Computed values

Cd7Sn in P4/mmm, no. 123 | DFT (r2SCAN) | density of states within about 0.2 eV of the Fermi energy: 0.352 states/eV per atom
Ca2O6RuTi in I4/m, no. 87, constrained to the Sr2TiRuO6 lattice | DFT-PBE | density of states within about 0.2 eV of the Fermi energy: 0.262 states/eV per atom | spin polarisation in the vicinity of the Fermi level: -96.92 %
Ba2Ti2Se3Te3 in P-6m2, on the lattice of Ba2Zr2Se3Te3 | DFT-PBE | density of states within about 0.2 eV of the Fermi energy: 0.427 states/eV per atom
TaNbB2 in Amm2, +2.25% shear strain between [001] and [100] | SCAN | density of states within about 0.2 eV of the Fermi energy: 0.207 states/eV per atom | mean carrier speed at the Fermi energy: 6.308 10⁵ m/s
Hf2InS3 in P-3m1, no. 164 | DFT-PBEsol | density of states within about 0.2 eV of the Fermi energy: 0.452 states/eV per atom
MoTe4Ti, 2D sheet, uniaxial ε = +2% along the shortest lattice translation | DFT-PBEsol | density of states within about 0.2 eV of the Fermi energy: 0.728 states/eV per atom | strain energy per atom: 2.378 meV per atom | uniaxial membrane stress (negative in compression): 1.098 N/m
Ba2HfMnO6 in P4/mmm, no. 123 | rSCAN (remark: not the ground state; doubtful) | density of states within about 0.2 eV of the Fermi energy: 0.148 states/eV per atom | spin polarisation in the vicinity of the Fermi level: -5.95 %
CoGeNiSi in P2_1, no. 4, -0.8% (001) biaxial strain | DFT-PBE | density of states within about 0.2 eV of the Fermi energy: 0.453 states/eV per atom | strain energy per atom: 1.042 meV per atom | mean in-plane stress (negative in compression): -1.876 GPa